DFT results

We ran r2SCAN on hydrogen interstitial defect in amorphous In-Sn-Zn oxide of metal composition In:Sn:Zn = 1:1:1 (150-atom sample no. 5) (remark: a learned potential made the glass; not checked against measurements) and found that its mean relative energy of all O-site configurations vs. the lowest-energy structure found, charge +1 is 0.87 eV and its energy standard deviation across all O sites, charge +1 is 0.39 eV.